DFT results

Ti9Al3CN2 [P-3m1, trigonal] was studied in PET-OMat-S (machine-learned potential), where its energy of mixing from Ti3AlN and Ti3AlC in the Pm-3m structure equals -2.396 meV/atom.